one-shot HSE06 on r2SCAN+rVV10 orbitals and geometries run on a free-standing (110) film of 12 cation layers cut from tetragonal (P42/nmc) ZrO2, indexed on a 3.6 × 3.6 × 5.2 Å cell, bare (remark: not checked against measurements; it may have no barrier to the lower form; only metastable; the k-mesh can miss a band edge) finished: ionisation energy I (mean of top and bottom faces) = 8.23 eV, EA (average of both surfaces) = 3.12 eV, computed energy band gap (counting any surface states) = 5.11 eV
HSE06 on r2SCAN+rVV10 geometries run on unsupported 6-cation-layer Hf₀.₅Zr₀.₅O₂ (001) slab cleaved from the tetragonal P42/nmc phase, indexed on a 3.6 × 3.6 × 5.2 Å cell, Hf and Zr in alternate planes, in-plane lattice relaxed, with areas as cut, bare (remark: not checked against measurements; the film left that phase as it relaxed, and what it became depends on the search; the k-mesh can miss a band edge) finished: ionisation energy I (mean of top and bottom faces) = 9.16 eV, EA (average of both surfaces) = 3.51 eV, computed energy band gap (counting any surface states) = 5.64 eV
one-shot HSE06 on r2SCAN+rVV10 orbitals and geometries run on free-standing HfO₂ slab (parent phase: polar orthorhombic Pca21, orientation: (110), cation layers: 8), polar axis c, with 5 H2O taken up on each face per 36 Å² cell (remark: not checked against measurements; some molecules are loosely bound and turn easily; sensitive to the arrangement of H; the k-mesh can miss a band edge) finished: ionization energy of the surface with the higher vacuum level = 6.72 eV, depth of the valence band maximum below the lower of the two surface vacuum levels = 6.52 eV, electron affinity of the surface with the higher vacuum level = 0.82 eV, χ (surface with lower E_vac) = 0.62 eV, computed energy band gap (counting any surface states) = 5.90 eV